First-principles data

r2SCAN+rVV10 predicts that Tl (0001) on top of CaO (001) (rock salt type) has a spacing of 3.04 Å.
r2SCAN+rVV10 predicts that a film of cubic Gd₃Ga₅O₁₂ (110) on cubic InAs (110) has a work of separation of 1.04 J/m², a shortest distance across of 2.03 Å and an interface dipole of -0.758 eV.
r2SCAN+rVV10 predicts that a film of cubic VN (100) on trigonal SrMg₂Sb₂ (0001) has a shortest distance across of 2.16 Å and an interface dipole of 0.146 eV.
r2SCAN+rVV10 with HSE06 band edges gives the cubic Ca₃PN (110)/tetragonal InGaAs₂ (112) [zincblende (110)] heterointerface a valence offset (film less substrate) of 0.529 eV and a conduction offset (film less substrate) of 1.59 eV.